crystal; system; method; remark; result
gaseous Sn(hmds)2; name: bis(bis(trimethylsilyl)amido)tin; G0W0@ωB97X-D3(BJ)//ωB97X-D3(BJ); not checked against measurements; "binding energy of occupied level 14 (counted from the highest, with levels of like energy grouped) 14.3 eV; binding energy of occupied level 15 (counted from the highest, with levels of like energy grouped) 14.7 eV; binding energy of occupied level 16 (counted from the highest, with levels of like energy grouped) 14.9 eV; binding energy of occupied level 17 (counted from the highest, with levels of like energy grouped) 15.9 eV; binding energy of occupied level 18 (counted from the highest, with levels of like energy grouped) 16.0 eV; binding energy of occupied level 19 (counted from the highest, with levels of like energy grouped) 21.8 eV"
gaseous TeH(NEtMe); name: (ethylmethylamido)hydridotellurium; G0W0@ωB97X-D3(BJ)//ωB97X-D3(BJ); not checked against measurements; "binding energy of occupied level 14 (counted from the highest, with levels of like energy grouped) 21.5 eV; binding energy of occupied level 15 (counted from the highest, with levels of like energy grouped) 24.1 eV; binding energy of occupied level 16 (counted from the highest, with levels of like energy grouped) 27.8 eV"
gaseous In(CH2tBu)Cl2; name: dichloro(neopentyl)indium; G0W0@ωB97X-D3(BJ)//ωB97X-D3(BJ); not checked against measurements; "binding energy of occupied level 14 (counted from the highest, with levels of like energy grouped) 22.7 eV; binding energy of occupied level 15 (counted from the highest, with levels of like energy grouped) 23.5 eV; binding energy of occupied level 16 (counted from the highest, with levels of like energy grouped) 24.2 eV; binding energy of occupied level 17 (counted from the highest, with levels of like energy grouped) 25.3 eV; binding energy of occupied level 18 (counted from the highest, with levels of like energy grouped) 25.4 eV; binding energy of occupied level 19 (counted from the highest, with levels of like energy grouped) 25.6 eV"
gaseous AlMe(NMe2)2; name: bis(dimethylamido)(methyl)aluminium; G0W0@ωB97X-D3(BJ)//ωB97X-D3(BJ); not checked against measurements; "binding energy of occupied level 14 (counted from the highest, with levels of like energy grouped) 22.7 eV; binding energy of occupied level 15 (counted from the highest, with levels of like energy grouped) 27.2 eV"
gaseous B(tBu)Cl2; name: (tert-butyl)dichloroborane; G0W0@ωB97X-D3(BJ)//ωB97X-D3(BJ); not checked against measurements; "binding energy of occupied level 14 (counted from the highest, with levels of like energy grouped) 22.5 eV; binding energy of occupied level 15 (counted from the highest, with levels of like energy grouped) 25.3 eV; binding energy of occupied level 16 (counted from the highest, with levels of like energy grouped) 25.5 eV; binding energy of occupied level 17 (counted from the highest, with levels of like energy grouped) 26.4 eV"